trigonal BaMg₂P₂O₈ in #147, -3% equibiaxial strain in (0001)
functional: DFT-HSE06
lattice constant a: 5.173 Å
lattice constant c: 8.333 Å
density: 3.232 g/cm³
mean distance to the nearest neighbour: 1.672 Å
shortest distance from O to its first shell of neighbours: 1.506 Å
longest distance from O to its first shell of neighbours: 1.535 Å

tetragonal AuGaS₂ in #122
functional: PET-MAD-S 1.6+D3(BJ) (machine-learned potential)
lowest optical phonon at the zone centre (negative if imaginary): -47.83 cm⁻¹

orthorhombic Nb₂TaIrO₈ in #44
functional: LAK
calculated band gap: 0.00 eV

tetragonal RuCo₃Pt₂Ni₂ in #115, 4 GPa
functional: PBEsol+DMFT
largest lasting moment of a d shell in the paramagnet: 1.322 μB
largest instantaneous moment of a d shell: 1.774 μB
mass enhancement of the quasiparticles: 2.457

triclinic C₄H₅BrAtN₃ in #2
functional: rVV10
bulk modulus: 14 GPa

MnIr2Ge in Fm-3m
functional: vdW-DF2
largest spin moment on one atom: 3.635 μB

tetragonal RhPt₂Cu₄Ni in #139, -1.5% biaxial strain in (001), no Poisson relaxation
functional: MN15-L
density of states within about 0.2 eV of the Fermi level: 1.161 states/eV per atom

orthorhombic PbSiOSe₂ in #19
functional: SevenNet-0 (machine-learned potential)
lowest optical phonon at the zone centre (negative if imaginary): 18.14 cm⁻¹

In3Ga4SbAs6 in Cm, -2% biaxial strain in the (001) plane
functional: DFT-r2SCAN
energy relative to the unstrained cell: 9.004 meV/atom
mean in-plane stress, positive in tension: -2.781 GPa

KRb5Ag2Br4 in C2/m, -0.75% uniaxial strain along [100]
functional: DFT-HSE06
calculated smallest direct gap: 2.299 eV
energy relative to the unstrained cell: 0.082 meV/atom
uniaxial stress, positive in tension: -0.081 GPa

KLaSn2O6 in P4/mmm, -2.4% uniaxial strain along [100]
functional: SCAN
volume: 13.2 Å³ per atom

tetragonal Mn₂CoGe in #123
functional: PBEsol+DMFT
largest lasting moment of a d shell in the paramagnet: 2.380 μB
largest instantaneous moment of a d shell: 2.866 μB